DFT results

When a monoclinic Pd1 S1 Se1(001) slab [P2₁/c] (8.5 Å thick film) is calculated with RPBE (remark: doubtful: it includes the strain energy of another functional's geometry), the surface energy γ is 0.41 J/m^2. We ran rVV10 on a hexagonal tantalum digermanide(0001) slab [P6₂22] (4.5 Å thick film) (remark: doubtful: it includes the strain energy of another functional's geometry) and found that its surface energy γ is 1.54 J/m^2. We ran DFT (PBEsol) on the (110) surface of AgSn2 [I4/mmm] (6.8 Å film) and found that its surface energy γ is 0.59 J/m^2. We ran DFT (PBE) on an orthorhombic As1 Nb1 P1 Ta1(010) slab [Imm2] (8.5 Å thick film) (remark: doubtful: it includes the strain energy of another functional's geometry) and found that its surface energy γ is 2.52 J/m^2. When the (11-20) surface of InGaPAs [R3m] (8.1 Å film) is calculated with WC, the surface energy γ is 0.57 J/m^2. We ran Stillinger-Weber (force field) on a zinc blende ZnS(110) slab [F-43m] (11.4 Å thick film) and found that its surface energy γ is 1.19 J/m^2. We ran PBEsol+D3 on an orthorhombic lithium metasilicate(110) slab [Cmc2₁] (4.7 Å thick film) (remark: doubtful: it includes the strain energy of another functional's geometry) and found that its surface energy γ is 1.22 J/m^2. We ran DFT (PBE) on the (110) surface of TiNbC2 [P4/mmm] (8.8 Å film) (remark: doubtful: it includes the strain energy of another functional's geometry) and found that its surface energy γ is 1.38 J/m^2.